Simulation summary

Q: What does PET-OMat-S (machine-learned potential) give for La3Ce in Pm-3m?
A: The mixing enthalpy (reference states: Ce and La, both in space group Fm-3m) is 71.07 meV per atom.